| Formula | Space group | System | Functional | Remark | Result |
|---|---|---|---|---|---|
| Mn3 O8 Zn2 | C2/m, No. 12 | - | r2SCAN+U | without LO-TO splitting | highest phonon wavenumber at q = 0 (without LO–TO splitting) 721 cm⁻¹ |
| H9Si3N | P-1 | - | r2SCAN+rVV10 | - | vibrational Helmholtz free energy at 50 K 176 meV atom⁻¹; vibrational Helmholtz free energy at 100 K 175 meV atom⁻¹; vibrational Helmholtz free energy at 200 K 168 meV atom⁻¹; vibrational Helmholtz free energy at 298 K 157 meV atom⁻¹; vibrational Helmholtz free energy at 600 K 102 meV atom⁻¹; vibrational Helmholtz free energy at 1000 K -10 meV atom⁻¹ |
| Be2 Ge1 N4 Si1 | I-4, No. 82 | hole transport | HSE06 + spin-orbit coupling | - | thermopower at 600 K for a doping level of 1e+18 cm⁻³ 735 uV/K; thermopower at 600 K for a doping level of 1e+19 cm⁻³ 537 uV/K; thermopower at 600 K for a doping level of 1e+20 cm⁻³ 342 uV/K; thermopower at 600 K for a doping level of 1e+21 cm⁻³ 166 uV/K |
| Al1 Mg1 S7 Y3 | P6_3, No. 173 | T/K = 300 | r2SCAN meta-GGA | - | lattice thermal conductivity 2.0 W/(m·K); lattice thermal conductivity without isotope scattering 2.0 W/(m·K); polycrystalline lattice thermal conductivity (100 nm grain size) 1.4 W/(m·K); phonon thermal diffusivity 1.1 mm²/s; constant-volume heat capacity 1.77 MJ/(m³ K); mode-heat-capacity-weighted average anharmonic linewidth as a percentage of frequency 1.9 |
| As2 Sb4 Se3 | C2/m, No. 12 | - | r2SCAN+rVV10 | has imaginary modes; may be too low, without LO-TO splitting | maximum phonon wavenumber 213 cm⁻¹ |
| MgO2 | Pa-3 | electrons | HSE06 + spin-orbit coupling | - | thermopower at 600 K for a doping level of 1e+18 cm⁻³ -863 uV/K; thermopower at 600 K for a doping level of 1e+19 cm⁻³ -665 uV/K; thermopower at 600 K for a doping level of 1e+20 cm⁻³ -466 uV/K; thermopower at 600 K for a doping level of 1e+21 cm⁻³ -268 uV/K |
| ordered Cd0.25Zn0.75Te | P-43m, No. 215 | - | r2SCAN and r2SCAN+rVV10 | - | largest linear electro-optic coefficient 4.70 pm/V; maximum electro-optic figure of merit n³r 102 pm/V; largest n³r divided by the dielectric constant along the field 9.73 pm/V; refractive index 2.789 |
| Pd3 Rb2 S4 | Fmmm, No. 69 | T/K = 300 | r2SCAN meta-GGA | - | frequency ω at which the normalized cumulative κL reaches 50% 85 cm⁻¹; frequency ω at which the normalized cumulative κL reaches 90% 155 cm⁻¹ |